Simulation summary

HfO2: polar orthorhombic HfO2 with 1 Al, 1 La and 1 O added, and 2 Hf removed, in charge state −2, structure 8101e6
functional: PBEsol
E − E_start: 0.18 eV

B2AsP (space group Pna21)
functional: HSE06
calculated E_gap: 1.82 eV

YInSe2 (space group R-3m)
functional: r2SCAN+rVV10
E_form: -1.50 eV/atom

Ni₆SbTe₂ (space group I4mm, No. 107)
functional: PBEsol
V/N: 14.8 Å3/atom

Ga₂PTe (space group R3m, No. 160)
functional: r2SCAN+rVV10
net magnetic moment μ: 0.00 Bohr magnetons per atom

YScS3 (space group Pnma)
functional: HSE06
calculated E_gap: 2.73 eV

Pt₅Si₂ (space group I4/mcm, No. 140), compare: mixture
functional: LDA against the same mixture
LDA energy relative to the mixture of competing phases: 32 meV/atom

Li₂CuP (space group P6₃/mmc, No. 194)
functional: r2SCAN
net magnetic moment μ: 0.00 Bohr magnetons per atom

hafnium oxysulfide (HfOS) (space group P2₁3, No. 198)
functional: HSE06
calculated E_gap: 3.99 eV

impurity atom of mercury in the Al₁₂Ga₂₄N₃₆ lattice
functional: HSE06 level and multiphonon plus radiative capture, with detailed balance
deep-level transient spectroscopy (DLTS) peak temperature: 615 K

phenakite-type dilithium molybdate
functional: r2SCAN
self-trapping energy E_ST for electrons: 0.97 eV
electron polaron level below the CBM: 2.08 eV
Mo-site electron polaron level below the conduction band edge: 2.08 eV

phosphorus-doped ZnTe with a dopant concentration of 10^19 cm⁻³, grown at 800 °C and anion share 0.2
functional: r2SCAN
log10 of the hole concentration in cm⁻³: 19.00
acceptor depth: 0.0447 eV
base-10 logarithm of the compensating charge per cubic centimeter: 12.76
μ − μ_sat: -0.570 eV